DFT results

- bare Ru(0001) surface, HfCl4 adsorbed on a full inhibitor layer of thiophene (bound by thiophene → C4H4S*; 2.5 per nm²), less one molecule per cell,, lateral cell area: 1.57 nm²: rev-vdW-DF2//r2SCAN+rVV10 (remark: not checked against measurements) energy of molecular adsorption, with negative values meaning bound -1.43 eV
- bare Mo(110) surface, MoCl5 adsorbed on a full inhibitor layer of p-toluidine (bound by toluidine → C7H8N* + ½ H2; 2.0 per nm²), less one molecule per cell,, lateral cell area: 1.54 nm²: optB88-vdW//r2SCAN+rVV10 (remark: not checked against measurements) energy of molecular adsorption, with negative values meaning bound -5.16 eV
- amorphous TiO2 surface with an OH density of 4.1 nm⁻², tricarbonyl(trimethylenemethane)ruthenium adsorbed on a full inhibitor layer of butanethiol (bound by BuSH + OH* → C4H9S* + H2O; 2.7 per nm²), less one molecule per cell,, lateral cell area: 1.46 nm²: HSE06-D3(BJ)//r2SCAN+rVV10 (remark: not checked against measurements; one patch of a glass that a learned potential made) energy of molecular adsorption, with negative values meaning bound -0.69 eV
- hydroxylated monoclinic HfO2(-111), with 2.3 terminal OH and 2.3 bridging OH per nm², MoO2Cl2 adsorbed, 1.31 nm² cell: optB88-vdW//r2SCAN+rVV10 (remark: not checked against measurements) energy of molecular adsorption, with negative values meaning bound -2.06 eV